Calculated properties

When La3MnGaSe7 in P63 is calculated with r2SCAN+rVV10, the shear modulus is 26 GPa and the Young's modulus is 66 GPa.
We ran r2SCAN meta-GGA on Pd5ZnS in P4/mmm, #123 and found that its shear modulus is 51 GPa and its Young's modulus is 138 GPa.
When SrP3 in C2/m, #12 is calculated with r2SCAN+rVV10, the shear modulus is 32 GPa and the Young's modulus is 80 GPa.
When Li2CuCo2O6 in C2/m, #12 is calculated with r2SCAN+U, the shear modulus is 67 GPa and the Young's modulus is 170 GPa.
We ran r2SCAN meta-GGA on BaPdIn6 in P4/mmm and found that its shear modulus is 24 GPa and its Young's modulus is 63 GPa.
When TaPd7 in I4/mmm, #139 is calculated with r2SCAN meta-GGA, the shear modulus is 78 GPa and the Young's modulus is 208 GPa.
When Zr4AlC3 in P63/mmc, #194 is calculated with DFT-LDA, the shear modulus is 125 GPa and the Young's modulus is 301 GPa.
We ran r2SCAN meta-GGA on delta-Ni2Si and found that its shear modulus is 72 GPa and its Young's modulus is 195 GPa. Experimentally, it has a Young's modulus of 160.88 GPa.
When CuBi3 in R-3m is calculated with r2SCAN+rVV10, the shear modulus is 20 GPa and the Young's modulus is 55 GPa.
When Mn7AuN2 in P4/mmm is calculated with r2SCAN meta-GGA, the shear modulus is 93 GPa and the Young's modulus is 228 GPa.
We ran r2SCAN meta-GGA on Ag2CuSbTe4 in I-42m and found that its shear modulus is 13 GPa and its Young's modulus is 35 GPa.
We ran r2SCAN meta-GGA on Ir2Pd in P-3m1, #164 and found that its shear modulus is 149 GPa and its Young's modulus is 384 GPa.